Calculated properties

According to DFT-r2SCAN, ScPd6Sn2 intermetallic in P-62m, #189 has a lattice parameter along the a axis of 7.484 angstrom, a cell length c of 3.114 angstrom, a ρ_calc of 10.12 g/cc, a mean distance to the closest neighbouring atom of 2.680 angstrom and a shortest interatomic distance of 2.663 angstrom.
At the r2SCAN+D3(BJ)-ATM level, S on the Br site in TaCl3Br in Immm, #71 (substitution level 1/8) shows a net spin magnetisation per cell of 1 Bohr magnetons and a largest local magnetic moment (spin contribution) of 0.282 Bohr magnetons.
At the PBEsol+DMFT level, Ru3Ge in P63/mmc shows a largest long-lived d-shell local moment in the paramagnetic state of 0.262 Bohr magnetons, a largest instantaneous d-electron local moment of 1.571 Bohr magnetons and a mass enhancement factor of 1.328.
At the DFT (LDA) level, a neutral Sb-on-Zr antisite (8-fold site) in Zr5Sb3 (zirconium antimonide) in P6_3/mcm, #193 (supercell of 48 atoms) shows a near-Fermi-level density of states (DOS, window half-width ≈ 0.4 eV) of 0.834 states/eV per atom.